{"compound": "rhombohedral ordered In₀.₅Ga₀.₅S", "space_group": "R3m", "system": "wavelength: 355, thickness: 2000, diameter: 50, bias: 3, gap: HSE06, bands: semilocal", "method": "a photodiode's simulation (drift-diffusion, with HSE06's gap and AMSET on r2SCAN's bands)", "photodiode 3 dB bandwidth [GHz]": 9.79, "quantum efficiency under 355 nm illumination [%]": 100, "bandwidth-efficiency product [GHz]": 9.79, "photocurrent density at saturation [A/cm²]": 476.0}
{"compound": "cubic Ni₆GeO₈", "space_group": "Fm3̄m", "method": "r2SCAN+U+rVV10", "density [g/cm^3]": 6.38, "decomposition energy ΔE_d (compound minus competing phases) [meV/atom]": 14}
{"compound": "trigonal Na₃Ba₂SrTi₃Ta₃O₁₈", "space_group": "P3m1", "method": "r2SCAN+rVV10", "ΔH_f [eV/atom]": -3.19}
{"compound": "monoclinic NaCa₂Nb₃N₆", "space_group": "C2/m", "method": "DFT (r2SCAN)", "ΔH_f [eV/atom]": -1.25}